DFT results

## rutile SnO2 (P42/mnm), Ga on Sn's site next to Nb on Sn's site, charge +1, spin 1/2, about Cs symmetry, nucleus: Sn with 6 O at 2.05 to 2.09 Å, 4.72 Å from the atom with the most spin, mean of 2 alike
HSE06 results
remark: the isotropic part lacks core polarization
isotropic ¹¹⁹Sn hyperfine coupling a: 19.6 MHz
axial ¹¹⁹Sn hyperfine coupling b (A∥ = a + 2b): -1.10 MHz